rhombohedral NbBiLi2O6 in R3, No. 146, ε_[0001] = +1%, uniaxial
functional: GGA-PBEsol
me*: 0.75 m_0